First-principles data

The (Fe_Ga–In_Ga) defect complex in wurtzite GaN [P6_3mc, hexagonal] (charge +1, spin 2, about Cs symmetry, nucleus: Ga with 4 N at 1.93 to 1.99 Å, 3.24 Å from the atom with the most spin, mean of 2 alike) was studied in HSE06, where its quadrupole coupling eQVzz/h of ⁶⁹Ga equals 11.5 MHz, its field-gradient asymmetry η equals 0.66, its net spin on the atom (in its Voronoi cell) equals 0.009 electrons, its net s spin on the atom (in its PAW sphere) equals 0.003 electrons, its net p spin on the atom (in its PAW sphere) equals 0.005 electrons and its net d spin on the atom (in its PAW sphere) equals 0.001 electrons.